Calculated properties

Compound & System & Functional & Remark & E$_{des}$ of the gaseous product [eV] \\
\hline
TMS-capped α-cristobalite SiO$_2$(101) (2.4 OTMS/nm², 2.4 OH/nm²) & etch step (*O)Si(CH3)3 + H2O(g) → (*O)Si(CH3)2(OH) + CH4(g) (H2O replacing CH3), 1.63 nm² cell & RPBE//r2SCAN+rVV10 & not checked against measurements; includes a rearrangement after desorption & -0.50 \\